DFT results

[DFT-HSE06] zinc-blende gallium(III) arsenide, point defect Sn_As, q = -1: tin–gallium distance for the 4 closest gallium neighbors = 2.52 Å, longitudinal force constant ΦL(Sn–Ga) for the 4 Ga atoms nearest to Sn = 8.3 eV/Å²